First-principles data

With rev-vdW-DF2, we obtain for the reaction acac* → CH3C(CH)O* + CH3CO* on Ir(111) (acac: acetylacetonate) a dTS(C–C) of the breaking bond of 2.10 Å, a magnitude of the TS imaginary frequency with the slab atoms held fixed of 380 1/cm, a Q_ads^TS (Bader, net) of -0.65 e and a ZPE difference between transition state and initial state of -0.04 eV.

Calculations on the surface reaction CHCC_ads → CHC_ads + C_ads over Ru(10-11) with rev-vdW-DF2 yield a dTS(C–C) of the breaking bond of 1.82 Å, a magnitude of the TS imaginary frequency with the slab atoms held fixed of 438 1/cm, a Q_ads^TS (Bader, net) of -1.24 e and a ZPE difference between transition state and initial state of -0.06 eV.

Calculations on the (Cp)* → CHCHCHCHCH* step on the Rh(111) surface with rev-vdW-DF2 yield a dTS(C–C) of the breaking bond of 1.99 Å, a magnitude of the TS imaginary frequency with the slab atoms held fixed of 508 1/cm, a Q_ads^TS (Bader, net) of -0.29 e and a ZPE difference between transition state and initial state of -0.09 eV.

Calculations on the reaction cyclo[C(CH2CH3)(O)CCCHCHCH]* → CH3CH2C(O)CCCHCHCH* on Mo(321) with rev-vdW-DF2 yield a dTS(C–C) of the breaking bond of 2.04 Å, a magnitude of the TS imaginary frequency with the slab atoms held fixed of 309 1/cm, a Q_ads^TS (Bader, net) of -2.29 e and a ZPE difference between transition state and initial state of -0.05 eV.